Calculated properties

Task: estimate the LAK on r²SCAN geometries result for an H atom (of a hydroxyl; nearest O at 0.969 and 2.41 Å; its O has Zn at 2.03 Å (which has 4 O), Zn at 2.11 Å (3 O), Zn at 2.16 Å (4 O)) at interstitial H (charge -1; as a hydroxyl; nearest metals Zn at 2.4 Å, Zn at 2.4 Å, Zn at 2.7 Å, Zn at 2.8 Å and Zn at 2.9 Å) in amorphous In-Zn oxide (In:Zn = 1:3) (remark: such values missed their lab check, which had only other elements; a learned potential made the glass; it may ionize in a larger cell; metals trap two of the electrons, and in HSE06 such forms are almost never as stable as charge +1; includes a lasting rearrangement of the glass).
Answer: ²H quadrupole coupling C_Q (eQV_zz/h) 0.298 MHz and EFG tensor asymmetry 0.06

Task: estimate the HSE06 on r²SCAN geometries result for an H atom (neighbours Zn at 1.66 Å (which has 3 O), In at 2.06 Å (5 O); nearest O at 2.65 and 2.75 Å) at an O vacancy holding one H (charge -1; as H on metal; the missing O was bonded to 2 In and 2 Zn; nearest metals Zn at 1.9 Å, In at 2.1 Å, Zn at 2.4 Å, In at 2.5 Å and Zn at 2.9 Å) in amorphous In-Zn-O with In:Zn = 1:2 (remark: such values missed their lab check, which had only other elements; a learned potential made the glass; it may ionize in a larger cell; metals trap two of the electrons, and in HSE06 such forms are almost never as stable as charge +1; includes a lasting rearrangement of the glass).
Answer: ²H quadrupole coupling C_Q (eQV_zz/h) 0.048 MHz and EFG tensor asymmetry 0.41

Q: What does LAK on r²SCAN geometries give for an H atom (neighbours In at 1.91 Å (which has 5 O), In at 1.95 Å (5 O); nearest O at 2.56 and 2.57 Å) at an O vacancy holding two H (charge 0; as two H on metals; the missing O was bonded to 4 In; nearest metals In at 2.2 Å, In at 2.2 Å, In at 2.3 Å, In at 2.4 Å and Ga at 3.7 Å) in amorphous In-Ga-O with In:Ga = 2:1 (remark: such values missed their lab check, which had only other elements; a learned potential made the glass)?
A: The ²H quadrupole coupling C_Q (eQV_zz/h) is 0.039 MHz and the EFG tensor asymmetry is 0.84.

Q: What does LAK on r²SCAN geometries give for an H atom (neighbours Ga at 1.54 Å (which has 5 O); nearest O at 2.21 and 2.37 Å) at interstitial H (charge -1; as H on metal; nearest metals Ga at 1.5 Å, Ga at 2.5 Å, Ga at 2.7 Å, In at 2.9 Å and In at 3.2 Å) in amorphous In-Ga-Zn-O (In:Ga:Zn = 2:3:1) (remark: such values missed their lab check, which had only other elements; a learned potential made the glass; usually not the lowest form at this charge)?
A: The ²H quadrupole coupling C_Q (eQV_zz/h) is 0.082 MHz and the EFG tensor asymmetry is 0.05.